* Sc2YInAl2N6 (P1): HSE06 hybrid DFT (remark: doubtful: it includes the strain energy of another functional's geometry) ScInAlN3–ScYAlN3 mixing energy (Cc endmembers as reference) 5.365 meV/atom